Crystal	Space group	System	Functional	Remark	Highest zone-center phonon frequency [cm-1]
BaAgI2Br	C2	-	DFT (PBEsol)	without LO-TO splitting	147
MnFe2Ga	Fm-3m	-	SevenNet-l3i5 (machine-learned potential)	not the ground state; without LO-TO splitting	264
Mg2LaNbO6	I4/m	-	MACE-MPA-0 (machine-learned potential)	without LO-TO splitting	851
ordered In0.8Ga0.2P0.6As0.4	R3m	-1.5% strain applied along the [11-20] axis	MACE-MPA-0 (machine-learned potential)	without LO-TO splitting	328